Computed values

formula, space group, system, functional, substitution energy [eV]
ordered W0.5Mo0.5GeSi, Amm2, "Zr incorporated on the W sublattice, 1 of 6 replaced", DFT-HSE06, 0.06
chalcopyrite CdSnAs2, I-42d, "Rh substituting for Cd, 1 in 8", DFT-PBEsol, 0.49